NH2 adsorption complex on clean Ru(0001), molecular adsorption, coverage 0.99 nm⁻² | r2SCAN+rVV10 | shortest bond from adsorbate N to surface Ru 2.11 Å | largest N-H bond length change upon adsorption -0.010 Å